At the MACE-MPA-0 (machine-learned potential) level, EuCo4As3 in P4/mmm shows an incompressibility of 98 GPa.
According to DFT-PBEsol, Sr4ZnCdSi4O2S12 in P-4 has an incompressibility of 46 GPa.
According to DFT-PBEsol, AgNi2SbTe4 in I-42m has an incompressibility of 60 GPa.
According to DFT-PBEsol, MgInAlTe4 in I-4 has an incompressibility of 27 GPa.
According to PET-OMAD-S (machine-learned potential), LuHgSn2 in P4/nmm has an incompressibility of 65 GPa.
At the WC level, Sr2In in P-62m shows an incompressibility of 25 GPa.
According to PET-OMAD-S (machine-learned potential), ZrW2TiC4 in C2/m has an incompressibility of 284 GPa.
At the SevenNet-l3i5 (machine-learned potential) level, Lu2AsSb in R-3m shows an incompressibility of 72 GPa.
At the PET-MAD-S 1.6 (machine-learned potential) level, Cd3SnSe2Te2 in R3m shows an incompressibility of 53 GPa.
According to hybrid DFT (HSE06), SrCuGe3 in I4mm (on the lattice of SrPdGe3) has an incompressibility of 60 GPa.
At the MACE-MPA-0 (machine-learned potential) level, Ta6FeSb2 in P-62m shows an incompressibility of 212 GPa.
According to DFT-PBEsol, Ni6GaAl5 in Cmmm has an incompressibility of 175 GPa.
According to SevenNet-l3i5 (machine-learned potential), HfPdCu in I4mm has an incompressibility of 154 GPa.
According to r²SCAN+D3(BJ), SeO2 in Fm-3m has an incompressibility of 190 GPa.
According to PET-MAD-S 1.6 (machine-learned potential), GeSi4C4Sn in Cm has an incompressibility of 162 GPa.
At the SevenNet-0 (machine-learned potential) level, ordered ReSi0.5Ge0.5 in P21 shows an incompressibility of 205 GPa.
According to SevenNet-l3i5 (machine-learned potential), Fe3Al4 in I4/mmm (remark: doubtful: the cell is unstable against strain in DFT) has an incompressibility of 133 GPa.
At the DFT (r2SCAN) level, LuFeSi in P4/nmm shows an incompressibility of 117 GPa.
At the optPBE-vdW level, LaVS4 in I41/a shows an incompressibility of 61 GPa.
According to DFT (r2SCAN), VIrGe in P-42m (cell parameters taken from TaIrGe) has an incompressibility of 117 GPa.
According to DFT-PBEsol, Pb5Bi2OSe in P4/mmm has an incompressibility of 52 GPa.
According to PET-OMat-S (machine-learned potential), Sr4PdCuZn2 in P-62m has an incompressibility of 30 GPa.
At the MACE-MPA-0 (machine-learned potential) level, Y4Pd3Pt in P4/mmm shows an incompressibility of 85 GPa.
At the DFT-PBEsol level, Sc4SnSe3 in Cmmm (on the lattice of Sc4GeSe3) shows an incompressibility of 100 GPa.